Computed values

compound; symmetry; method; result
Sr2Rh5B4; Fmmm, no. 69; r²SCAN; "vibrational free energy at 50 K 51 meV atom⁻¹; vibrational free energy at 100 K 48 meV atom⁻¹; vibrational free energy at 200 K 35 meV atom⁻¹; vibrational free energy at 298 K 14 meV atom⁻¹; vibrational free energy at 600 K -92 meV atom⁻¹; vibrational free energy at 1000 K -289 meV atom⁻¹"
Y3IrO6; R-3, no. 148; r²SCAN; "electronic contribution to the dielectric constant 4.65; ionic permittivity 8.66; refractive index n 2.16; n_max − n_min 0.090; reflectance in the transparent region below the gap 0.134; high-frequency polarizability α∞ 17.7 Å³ per formula unit"